Simulation summary

compound; space group; case; theory; remark; γ_surf [J/m²]
CrAl4; I4/m, tetragonal; (001) facet, 10.3 Å thick layer; SevenNet-l3i5 (machine-learned potential); -; 1.33
Cd2SSe; Pmmn, orthorhombic; (010) facet, 11.0 Å thick layer; MS-PBEl; doubtful: it includes the strain energy of another functional's geometry; 0.19